DFT results

We ran r²SCAN on Mg5ZnO6 (P4/mmm) (+3% biaxial strain in the (001) plane) and found that its strain normal to the (001) plane is -1.928 %.
We ran r²SCAN on LaCu2InO4 (P-3m1) (-3% biaxial strain in the (0001) plane) and found that its volume is 15 Å³ per atom.